At the r²SCAN level, Mo 3d core-level photoemission in delta2-molybdenum mononitride (reference: molybdenum, in space group 229) shows an electron binding energy with the Fermi level taken as zero of 228.53 eV, a core-level shift (CLS) of 0.63 eV, an initial-state core-level shift of 0.84 eV and a final-state screening contribution to the chemical shift of -0.21 eV. According to r²SCAN, Y 3d core-level photoemission in monoclinic Y₅Si₄ in P2₁/c, #14 (reference: yttrium, in space group 194) has an electron binding energy with the Fermi level taken as zero of 155.81 eV, a core-level shift (CLS) of 0.01 eV, an initial-state core-level shift of -0.16 eV and a final-state screening contribution to the chemical shift of 0.16 eV. At the r²SCAN level, Ta 4f core-level photoemission in A15 Ta₃Au in Pm3̄n, #223 (reference: tantalum, in space group 229) shows an electron binding energy with the Fermi level taken as zero of 22.38 eV, a core-level shift (CLS) of 0.78 eV, an initial-state core-level shift of 0.85 eV and a final-state screening contribution to the chemical shift of -0.07 eV. According to HSE, Zr 3d5/2 core-level photoemission in tetragonal zirconium monosulfide in P4/nmm, #129 has an electron binding energy with the Fermi level taken as zero of 178.68 eV. At the HSE level, Ba 3d5/2 core-level photoemission in tetragonal BaAlGeF in P4/nmm, #129 shows an electron binding energy with the Fermi level taken as zero of 776.11 eV. According to HSE, Ge 3d5/2 core-level photoemission in orthorhombic Ti₄GeSi₇ in I2₁2₁2₁, #24 has an electron binding energy with the Fermi level taken as zero of 28.62 eV. According to HSE, the Sr 3d5/2 core level of SrCaRu2Si4 in Pm has an electron binding energy with the Fermi level taken as zero of 131.04 eV. At the r²SCAN level, Ga 2p core-level photoemission in tetragonal CaGa₃Al in I4mm, #107 (reference: gallium, in space group 64) shows an electron binding energy with the Fermi level taken as zero of 1116.44 eV, a core-level shift (CLS) of 0.04 eV, an initial-state core-level shift of 0.11 eV and a final-state screening contribution to the chemical shift of -0.07 eV. According to r²SCAN, Te 3d core-level photoemission in trigonal Bi₂SbTe₃ in P3̄m1, #164 (reference: NiTe2, in space group 164) has an electron binding energy with the Fermi level taken as zero of 572.86 eV, a core-level shift (CLS) of 0.24 eV, an initial-state core-level shift of -0.17 eV and a final-state screening contribution to the chemical shift of 0.41 eV. At the r²SCAN level, N 1s core-level photoemission in rock-salt zirconium(III) nitride in Fm3̄m, #225 (reference: TiN, in space group 225) shows an electron binding energy with the Fermi level taken as zero of 397.32 eV, a core-level shift (CLS) of 0.15 eV, an initial-state core-level shift of 0.16 eV and a final-state screening contribution to the chemical shift of -0.01 eV. According to r²SCAN, P 2p core-level photoemission in hexagonal zirconium monophosphide in P6₃/mmc, #194 (reference: CoP, in space group 62) has an electron binding energy with the Fermi level taken as zero of 128.14 eV, a core-level shift (CLS) of -1.36 eV, an initial-state core-level shift of -1.60 eV and a final-state screening contribution to the chemical shift of 0.24 eV. According to r²SCAN, Sb 3d core-level photoemission in rhombohedral Sb₄Te₃ in R3̄m, #166 (reference: antimony, in space group 166) has an electron binding energy with the Fermi level taken as zero of 528.52 eV, a core-level shift (CLS) of 0.32 eV, an initial-state core-level shift of 0.22 eV and a final-state screening contribution to the chemical shift of 0.10 eV. At the r²SCAN level, Cu 2p core-level photoemission in L10 NiCu (reference: copper, in space group 225) shows an electron binding energy with the Fermi level taken as zero of 932.48 eV, a core-level shift (CLS) of -0.22 eV, an initial-state core-level shift of 0.04 eV and a final-state screening contribution to the chemical shift of -0.26 eV. At the r²SCAN level, Te 3d core-level photoemission in 1T-hafnium(IV) telluride (reference: NiTe2, in space group 164) shows an electron binding energy with the Fermi level taken as zero of 572.27 eV, a core-level shift (CLS) of -0.35 eV, an initial-state core-level shift of -1.04 eV and a final-state screening contribution to the chemical shift of 0.69 eV. At the r²SCAN level, C 1s core-level photoemission in cubic Ta₈CN₇ in Fm3̄m, #225 (reference: graphite, in space group 194) shows an electron binding energy with the Fermi level taken as zero of 283.68 eV, a core-level shift (CLS) of -0.72 eV, an initial-state core-level shift of 0.40 eV and a final-state screening contribution to the chemical shift of -1.12 eV. According to r²SCAN, the Al 2p core level of NiAs-type AlAs in P63/mmc (reference: aluminium, in space group 225) has an electron binding energy with the Fermi level taken as zero of 73.15 eV, a core-level shift (CLS) of 0.45 eV, an initial-state core-level shift of 0.44 eV and a final-state screening contribution to the chemical shift of 0.02 eV.